We ran DFT-r2SCAN on monoclinic Cu2PdSn (P21/m) (under biaxial strain of -0.5% in the (001) plane) and found that its maximum first-shell Pd–neighbour separation r_max is 2.874 Å and its out-of-plane strain ε_⊥ for the (001) orientation is 0.618 %. We ran DFT-PBEsol on orthorhombic Pt3Pd (Cmmm) and found that its maximum first-shell Pd–neighbour separation r_max is 2.769 Å. We ran DFT-PBE on Pd3Nb2S8 (Pbam) (-1.5% biaxial strain in the (001) plane) and found that its maximum first-shell Pd–neighbour separation r_max is 2.515 Å and its out-of-plane strain ε_⊥ for the (001) orientation is 0.244 %. We ran DFT-PBE on orthorhombic PdNiGeSi (Pmn21) (under biaxial strain of +1% in the (100) plane) and found that its maximum first-shell Pd–neighbour separation r_max is 2.846 Å and its out-of-plane strain ε_⊥ for the (100) orientation is -1.677 %.